First-principles data

Cu2ZnSiSe2S2 in No. 5, hydrogen interstitial (H_i), in the growth that favours it most / r²SCAN with HSE06 band edges / formation energy at the VBM for charge state +1 1.10 eV / formation energy at the VBM for charge state -1 2.88 eV
cubic magnesium arsenide in No. 206, hydrogen interstitial (H_i), in the growth that favours it most / r²SCAN with HSE06 band edges / formation energy at the VBM for charge state +1 0.48 eV / formation energy at the VBM for charge state -1 2.69 eV